DFT results

With r2SCAN, we obtain for NZnZr$_3$(010) (space group Cmcm, no. 63) a work function of 3.91 eV. With r2SCAN, we obtain for Hf$_2$Sn(013) (space group Pnma, no. 62) a work function of 4.11 eV. With r2SCAN, we obtain for C$_2$N$_3$Ti$_8$(111) (space group C2/m, no. 12) a work function of 3.36 eV. With r2SCAN, we obtain for Hf$_2$Mn$_3$Ta(21$\bar{3}$0) (space group P6$_3$/mmc, no. 194) a work function of 3.88 eV.